Computed values

We ran HSE06 on Au_Al in wurtzite AlN in P6_3mc, #186 (charge +2, spin 1, about C3v symmetry, nucleus: N with 4 Al at 1.91 to 2.13 Å, 3.03 Å from the atom with the most spin) and found that its smallest-magnitude principal value of the ¹⁴N hyperfine tensor is 0.55 MHz, its intermediate-magnitude principal value of the ¹⁴N hyperfine tensor is 0.55 MHz, its A(¹⁴N) principal value (largest in magnitude) is 1.07 MHz and its core spin-polarisation contribution to the ¹⁴N Fermi contact term is -0.70 MHz. We ran HSE06 on the N_i-Fe_Ga complex in hexagonal GaN (charge +1, spin 5/2, about C1 symmetry, nucleus: N with 1 N at 1.25 Å, 1 Fe at 1.90 Å and 1 Ga at 1.91 Å, part of the defect, 1.9 Å from the atom with the most spin) (remark: a state with opposed spins is lower; not HSE06's ground state) and found that its smallest-magnitude principal value of the ¹⁴N hyperfine tensor is 1.97 MHz, its intermediate-magnitude principal value of the ¹⁴N hyperfine tensor is -1.98 MHz, its A(¹⁴N) principal value (largest in magnitude) is 21.0 MHz and its core spin-polarisation contribution to the ¹⁴N Fermi contact term is -4.60 MHz.